Within r2SCAN, Y4ZnC2S [P-6m2, No. 187] is found to have a volume of 20.2 Å³/atom.
Within r2SCAN, EuSbO2Br [Cmcm, No. 63] is found to have a volume of 19.7 Å³/atom.
Ag3Sc(AsO4)2 [C2/m] was studied in r2SCAN, where its volume equals 13.3 Å³/atom.
Within r2SCAN, YSc2S2 [R-3m, No. 166] is found to have a volume of 21.1 Å³/atom.